DFT results

When a surface Ru atom (bonded to 9 Ru, and to O of the adsorbate; level with the adsorbate-free surface's top heavy atom; one of 2 alike) beside intact adsorbed hexafluoroacetylacetone (enol) on clean Ru(0001) (coverage 0.99 per nm²) is calculated with PBEsol ΔSCF on r2SCAN+rVV10 geometries (remark: its lab check passed, but had no case like this), the Ru 3d5/2 BE (vs. E<sub>F</sub>, one-point calibration to experiment) is 279.76 eV and the Ru 3d5/2 binding energy shift relative to the substrate peak is -0.23 eV. We ran RPBE ΔSCF on r2SCAN+rVV10 geometries on a surface Ru atom (bonded to 6 Al and 4 Ru, and to As of the adsorbate; 0.1 Å above the adsorbate-free surface's top heavy atom) beside intact adsorbed AsH3 on bare RuAl(110) (coverage 1.00 per nm²) (remark: its lab check passed, but had no case like this; its calibration, in a metal, may not carry over; at best metastable, as a reacted form is lower) and found that its Ru 3d5/2 BE (vs. E<sub>F</sub>, one-point calibration to experiment) is 278.90 eV.